monoclinic ZrO2 in P21/c, Te on O's site, charge -1, spin 1/2, on the O site with 3 Zr at a mean 2.09 Å, about C1 symmetry, nucleus: Zr with 6 O at 2.11 to 2.26 Å and 1 Te at 2.60 Å, with the most spin by DD-PBE0 on HSE06 geometries (remark: hardly checked against measurements for such a metal; the orbital term is left out, and may be large; the isotropic part lacks core polarization) -> axial ⁹¹Zr hyperfine coupling b (A∥ = a + 2b) 11.1 MHz
HZO (HfZrO4) in Pc, no. 7, Ti_{Hf}–H_{i} pair, polar orthorhombic phase, Hf and Zr in alternate (001) planes, charge -3, spin 1, about C1 symmetry, nucleus: Zr with 7 O at 2.07 to 2.34 Å, 3.4 Å from the atom with the most spin by r2SCAN on HSE06 geometries (remark: hardly checked against measurements for such a metal; the isotropic part lacks core polarization; in a test radical the isotropic part was over 25% off the all-electron value) -> axial ⁹¹Zr hyperfine coupling b (A∥ = a + 2b) -0.39 MHz